Simulation summary

Within r2SCAN ΔSCF on r2SCAN+rVV10 geometries, a surface Hf atom (bonded to 6 O, and to N of the adsorbate; 3.2 Å below the adsorbate-free surface's top heavy atom) beside intact adsorbed pyridine on OH-terminated amorphous HfO2 (6.7 OH nm⁻²) (adsorption density 0.84 nm⁻²) (remark: its lab check passed, but had no case like this; one small patch, and a learned potential made the glass; its calibration, in a metal, may not carry over; less sure for a transition metal in a compound) is found to have a Hf 4f7/2 core-electron binding energy (CEBE) from the adsorbate-free substrate's vacuum level on a scale anchored to one measured line of 20.78 eV.